## ZnSe (space group #160)
r²SCAN results
crystal density: 5.270 g/cc
average nearest-neighbor distance ⟨dNN⟩: 2.452 Å
cell parameter a: 4.000 Å
c: 49.23 Å
mean bond length between the Se site and its 4 nearest neighbours: 2.454 Å
lab value: ZnSe (cubic, F-43m): density = 5.26 g/cm³

## Mg₆GeO₈ (space group #225), (001) biaxial strain, ε = -4.5%
r²SCAN results
crystal density: 4.163 g/cc
average nearest-neighbor distance ⟨dNN⟩: 1.949 Å
shortest O–neighbor distance in the first coordination shell: 1.876 Å
maximum first-shell bond length around oxygen: 2.166 Å
lattice strain Δd/d0 of the (001) planes: 3.320 %